First-principles data

At the LDA level, the neutral S$_{W}$ defect (next to 6 Se) in ordered W$_{0.5}$Mo$_{0.5}$S$_{0.5}$SeTe$_{0.5}$ (No. 156) (48-atom simulation cell, with respect to the elemental phases) (remark: doubtful: it includes the strain energy of another functional's geometry) shows an E$_{f}$ of 4.7 eV.
According to r2SCAN, the Li$_{Ga}$ defect in V$_{6}$IrGa (No. 200) (1 in every 4 substituted) has a substitution energy of 2.6 eV.